Simulation summary

crystal, space group, system, method, remark, result
ordered Hf₀.₅Ti₀.₅NbO₄, P2/m, -, vdW-DF2, -, electronic DOS in a window of about ±0.4 eV centered on the Fermi energy 0.490 states/eV per atom; spin polarization around the Fermi energy 33.85 %; largest on-site spin moment 0.570 μ_B
Mo₄GaTe₄Se₄, F-43m, -, TM, -, electronic DOS in a window of about ±0.4 eV centered on the Fermi energy 0.573 states/eV per atom
ordered PdPtSi₀.₇₅Ge₀.₂₅, I4mm, -, optB88-vdW, -, electronic DOS in a window of about ±0.4 eV centered on the Fermi energy 0.210 states/eV per atom
Ge₁₀SiC, Cm, at a pressure of 4 GPa, HSE, -, electronic DOS in a window of about ±0.4 eV centered on the Fermi energy 0.050 states/eV per atom
Sc₂Co₉Ga, P4/mmm, -, LDA, -, electronic DOS in a window of about ±0.4 eV centered on the Fermi energy 1.537 states/eV per atom; spin polarization around the Fermi energy -56.15 %; largest on-site spin moment 1.494 μ_B
MgCu5O6, P4mm, at 3 GPa, vdW-DF, -, electronic DOS in a window of about ±0.4 eV centered on the Fermi energy 0.410 states/eV per atom
Rh₆CoNiAl₈, I4/mmm, (001) in-plane biaxial strain of +1.5%, r²SCAN, -, "electronic DOS in a window of about ±0.4 eV centered on the Fermi energy 0.358 states/eV per atom; E_strain 6.508 meV/atom; average in-plane normal stress (+ tensile, − compressive) 5.389 GPa"
Ge₃Bi₂Te₆, R3m, +0.75% strain applied along the [11-20] axis, r2SCAN+rVV10, -, electronic DOS in a window of about ±0.4 eV centered on the Fermi energy 0.239 states/eV per atom; E_strain 0.235 meV/atom; uniaxial stress (tension positive) 0.354 GPa
Pb2HfNbO6, I4/mmm, -, GGA-PBEsol, -, electronic DOS in a window of about ±0.4 eV centered on the Fermi energy 0.376 states/eV per atom
LaZnAlGaPb, P4mm, -, r²SCAN, -, electronic DOS in a window of about ±0.4 eV centered on the Fermi energy 0.461 states/eV per atom
Ti₂CrPt₉, P4/mmm, (110) in-plane biaxial strain of -2%, r²SCAN, -, electronic DOS in a window of about ±0.4 eV centered on the Fermi energy 0.614 states/eV per atom; spin polarization around the Fermi energy 37.38 %; largest on-site spin moment 3.403 μ_B
MnAl₂Ge, Cmcm, "AFM, alternating (100) planes", r²SCAN, -, electronic DOS in a window of about ±0.4 eV centered on the Fermi energy 0.287 states/eV per atom; largest on-site spin moment 2.194 μ_B; energy relative to the FM-initialized state -112.3 meV per Mn atom
Fe₅Co₂Ni₅, C2/m, -, HSEsol, -, electronic DOS in a window of about ±0.4 eV centered on the Fermi energy 0.307 states/eV per atom; spin polarization around the Fermi energy -33.90 %; largest on-site spin moment 3.311 μ_B
VAu4, C2/m, +1.2% shear strain between [010] and [100], r²SCAN, -, electronic DOS in a window of about ±0.4 eV centered on the Fermi energy 0.450 states/eV per atom; E_strain 0.485 meV/atom; τ_shear 0.760 GPa
SbAl₄BAs₆, P3m1, -, HSE, -, electronic DOS in a window of about ±0.4 eV centered on the Fermi energy 0.211 states/eV per atom
NbMo₃SSe₇, P3m1, (0001) in-plane biaxial strain of -0.8%, rVV10, -, "electronic DOS in a window of about ±0.4 eV centered on the Fermi energy 0.261 states/eV per atom; E_strain 1.664 meV/atom; average in-plane normal stress (+ tensile, − compressive) -1.597 GPa"
LaMn₂GeSi, I4mm, spin-restricted, WC, -, electronic DOS in a window of about ±0.4 eV centered on the Fermi energy 1.361 states/eV per atom
La₂Pt, Pnma, -, r²SCAN, -, electronic DOS in a window of about ±0.4 eV centered on the Fermi energy 0.947 states/eV per atom
SnSiNi₆Ge₄, P6/mmm, -, r²SCAN, doubtful, electronic DOS in a window of about ±0.4 eV centered on the Fermi energy 0.538 states/eV per atom
Ta₂NbW₅, Fmmm, -, SOGGA, -, electronic DOS in a window of about ±0.4 eV centered on the Fermi energy 0.516 states/eV per atom
MoCo5Pt6, Immm, at 4 GPa, GGA-PBEsol, -, electronic DOS in a window of about ±0.4 eV centered on the Fermi energy 1.133 states/eV per atom; spin polarization around the Fermi energy -51.59 %; largest on-site spin moment 1.825 μ_B
Ta₄Nb₇, P-1, (001) in-plane biaxial strain of -1.5%, r²SCAN, -, "electronic DOS in a window of about ±0.4 eV centered on the Fermi energy 1.343 states/eV per atom; E_strain 4.926 meV/atom; average in-plane normal stress (+ tensile, − compressive) -2.874 GPa"
V₁₀MnCuSi₄, I-42m, -, r²SCAN, -, electronic DOS in a window of about ±0.4 eV centered on the Fermi energy 0.682 states/eV per atom
In₂Ge₂Te₇, C2/m, -, HLE17, -, electronic DOS in a window of about ±0.4 eV centered on the Fermi energy 0.218 states/eV per atom
C₄N₅Se₃, P-1, at a pressure of 4.5 GPa, optB88-vdW, -, electronic DOS in a window of about ±0.4 eV centered on the Fermi energy 0.157 states/eV per atom
NaLaNiCuAs₂, P-6m2, "+1.6% (0001) biaxial strain, out-of-plane dimension fixed", GGA-PBEsol, -, "electronic DOS in a window of about ±0.4 eV centered on the Fermi energy 0.561 states/eV per atom; E_strain 6.941 meV/atom; average in-plane normal stress (+ tensile, − compressive) 3.332 GPa"
CoNi₇B₄, Amm2, -1% strain applied along the [001] axis, r²SCAN, -, electronic DOS in a window of about ±0.4 eV centered on the Fermi energy 0.617 states/eV per atom; spin polarization around the Fermi energy -12.02 %; largest on-site spin moment 1.241 μ_B
CoCu, P-3m1, -, r²SCAN, -, electronic DOS in a window of about ±0.4 eV centered on the Fermi energy 0.718 states/eV per atom; spin polarization around the Fermi energy -59.97 %; C11 208.7 GPa; C12 200.0 GPa; C13 75.97 GPa; C33 355.6 GPa
Hf₂NiCu₃AlGa, P3m1, (0001) in-plane biaxial strain of +2.25%, vdW-DF-cx, -, electronic DOS in a window of about ±0.4 eV centered on the Fermi energy 0.434 states/eV per atom
Ni₉ZnSn₂, P4/mmm, -, r²SCAN, -, electronic DOS in a window of about ±0.4 eV centered on the Fermi energy 0.743 states/eV per atom; spin polarization around the Fermi energy -37.99 %; largest on-site spin moment 0.558 μ_B
ordered Hf₀.₈Zr₀.₂Mn, P4/mmm, ferromagnetic order, v2-sregTM, -, electronic DOS in a window of about ±0.4 eV centered on the Fermi energy 1.507 states/eV per atom; largest on-site spin moment 0.032 μ_B
Y₃Co₄As₄, Immm, -, r²SCAN, -, electronic DOS in a window of about ±0.4 eV centered on the Fermi energy 0.643 states/eV per atom